Simulation summary

crystal; case; method; remark; ionization energy [eV]
CoCrCl6; 2D form; PBE; -; 6.27
Sc2PCl2I; sheet; HSEsol; -; 5.00
W2MoS3Se3; sheet; HSE06@PBE; doubtful; 5.51
NbSeI2; sheet, +2.4% biaxial strain in its plane; PBE; -; 5.13
W2SeTe3; sheet; LDA; doubtful; 4.91
Sb2STe2; sheet; LDA; doubtful; 5.01
TiSSe; 2D form, on the lattice of MoSSe; PBE; doubtful; 5.74
Ba5SnO6; 2D form, on the lattice of Pb5SnO6; HSE06@PBE; doubtful; 2.26
CdSn3O4; sheet; HSE06@PBE; doubtful; 5.13
TiF3; 2D form, +2% biaxial strain in its plane; r2SCAN; -; 5.33
Sb2SeTe2; 2D form; HSEsol; -; 5.20
PbO; 2D form, +2% uniaxial strain along a shortest lattice vector; LAK; doubtful: the cell isn't fully relaxed; 4.72
SnS2; 2D form; rev-vdW-DF2; -; 6.92
PbBi2Se4; 2D form; PBEsol; -; 5.91
Sn3GeS8; 2D form, +2% uniaxial strain along a shortest lattice vector; r2SCAN; -; 7.05
HfSSe; sheet, on the lattice of PtSSe; PBEsol; -; 5.60
TiSnS4; 2D form, on the lattice of HfSnS4; PBEsol; -; 6.54
SnBiSbTe4; sheet, +1.5% biaxial strain in its plane; PBEsol; -; 5.13
GeSb2Te4; sheet, +0.75% biaxial strain in its plane; PBE; doubtful; 5.19
WMoSe4; sheet, +2.25% uniaxial strain in its plane, at right angles to a shortest lattice vector, other dimensions held; HSEsol; -; 5.76
WMoTe4; 2D form; LDA; -; 5.00
MgO; 2D form; PBEsol; -; 5.00
SnMgO2; 2D form, -1.5% uniaxial strain along a shortest lattice vector; HSEsol; doubtful; 4.33
GeBiSbTe4; 2D form; PW91; doubtful; 5.27